RbCuF6 (R-3), on the lattice of CsCuF6 by PET-MAD-S 1.6 (machine-learned potential) => elastic constant C11 15.66 GPa, elastic constant C12 5.88 GPa, elastic constant C13 5.58 GPa, elastic constant C33 8.48 GPa, elastic constant C44 -8.69 GPa
ordered Hf0.5Zr0.5Ag2 (Immm) by MACE-MPA-0 (machine-learned potential) (remark: without LO-TO splitting) => highest Γ-point phonon frequency 173 cm^-1